crystal  case  theory  remark  transition-state energy (relative to the separated reactants) [eV]  activation barrier (from the adsorbed state) [eV]
methylated a-SiO2 representing SiOCH, with surface densities of 2.8 nm⁻² for Si-CH3 and 1.4 nm⁻² for OH  reaction [C2H3O2]* + Ru(tmm)(CO)3 → [C2H3O2]Ru(tmm)(CO)2* + CO (Ru(tmm)(CO)3 = tricarbonyl(trimethylenemethane)ruthenium) at a full inhibitor layer of acetic acid (bound by AcOH + OH* → C2H3O2* + H2O; 0.7 per nm²), lateral cell area: 1.45 nm²  ωB97M-V//r2SCAN+rVV10  not checked against measurements; an unconfirmed saddle; one patch of a glass that a learned potential made; the slab may have a lower form  1.37  1.93